First-principles data

amorphous SiO2 with 4.1 OH per nm², O atom (in a molecule with no bond to the surface; bonded to C and Si; one of 4 alike) of intact adsorbed Si(OEt)4, coverage 0.69 per nm²
functional: r2SCAN ΔSCF on r2SCAN+rVV10 geometries
remark: its lab check passed, but had no case like this; one small patch, and a learned potential made the glass; the surface is metastable, as it has a lower form
core-level O 1s binding energy (from the vacuum level of the adsorbate-free surface, calibrated to one measured line): 537.92 eV
core-level O 1s binding-energy shift (relative to the substrate's own line): -0.28 eV
initial-state part of the O 1s shift (relative to the substrate's own line): -0.35 eV
final-state (screening) part of the O 1s shift (relative to the substrate's own line): 0.07 eV